Simulation summary

crystal; space group; method; 400–700 nm absorption cross section per volume of a sphere in water in the small-particle limit [μm²/μm³]; 700–1350 nm absorption cross section per volume of a sphere in water in the small-particle limit [μm²/μm³]
Ag3Zn3Ga2; C2/m; DFT (r2SCAN); 9.3; 2.4
TaPdPtCu intermetallic; I-4m2, no. 119; DFT (r2SCAN); 8.6; 4.2
La2Ni3PdSb4; P-4m2; DFT (r2SCAN); 17; 7.1
scandium iridium silicide (Sc2Ir3Si5); Ibam, no. 72; DFT (r2SCAN); 12; 7.0
CaLaCuSn intermetallic; F-43m, no. 216; DFT (r2SCAN); 17; 6.6
Sr2CaPt2 intermetallic; P4/mbm, no. 127; DFT (r2SCAN); 21; 7.2
Pt12Ga3Sb; P4/mmm; DFT (r2SCAN); 8.4; 2.1
Ti2RuZn intermetallic; P4/mmm, no. 123; DFT (r2SCAN); 11; 3.6
TiRuRhSn intermetallic; F-43m, no. 216; DFT (r2SCAN); 6.4; 3.1
La2Au7Al3; P2/m; DFT (r2SCAN); 25; 5.2
Zr9Ta4Pt intermetallic; P63/mmc, no. 194; DFT (r2SCAN); 14; 4.0
Ba2PdAg; Fm-3m; DFT (r2SCAN); 18; 10
Ba2Pd3Ag intermetallic; R-3m, no. 166; DFT (r2SCAN); 16; 6.4
strontium yttrium palladium antimonide (Sr2YPd3Sb4); P-4m2, no. 115; r2SCAN+rVV10; 14; 11
VRuRhAl; F-43m; DFT (r2SCAN); 8.0; 2.6
chromium arsenide (Cr2As); P-62m, no. 189; DFT (r2SCAN); 13; 6.2
SrInBi intermetallic; Pnma, no. 62; r2SCAN+rVV10; 11; 4.1
scandium platinum germanide (ScPtGe); Pnma, no. 62; DFT (r2SCAN); 14; 7.2
calcium scandium hafnium nitride (CaScHf2N4); Imma, no. 74; DFT (r2SCAN); 3.9; 34
calcium nickel aluminum phosphide (Ca2Ni4AlP3); P-4m2, no. 115; DFT (r2SCAN); 25; 8.1
LaPd6Au intermetallic; P4/mmm, no. 123; DFT (r2SCAN); 14; 5.9
Sc2Zn2In; P4/mbm; DFT (r2SCAN); 19; 5.4
Ca2Pt5Cu2In intermetallic; P4/mbm, no. 127; DFT (r2SCAN); 17; 5.3
zirconium titanium nitride (Zr2Ti2N3); C2/m, no. 12; DFT (r2SCAN); 16; 6.3
Au2Sn intermetallic; Pnma, no. 62; DFT (r2SCAN); 11; 2.4
LaNi5Zn7 intermetallic; Imm2, no. 44; DFT (r2SCAN); 17; 4.3
CaMgRhGe2; I-4m2; DFT (r2SCAN); 19; 9.7
LaPdCuGe2; P4/nmm; DFT (r2SCAN); 19; 8.1
La2HfPt4Ge3; P-4m2; DFT (r2SCAN); 14; 8.4
Co3Rh2 intermetallic; Immm, no. 71; DFT (r2SCAN); 11; 3.6
Ag5InSn2; I4/mmm; DFT (r2SCAN); 12; 2.5
Y2NiPt3In2 intermetallic; P3m1, no. 156; DFT (r2SCAN); 23; 5.7